Within WC, monoclinic Sr3CaPt4Ga2 in #5 (remark: doubtful: it includes the strain energy of another functional's geometry) is found to have a formation energy referenced to the Immm phases of Ca2Pt2Ga and Sr2Pt2Ga of 6.602 meV/atom.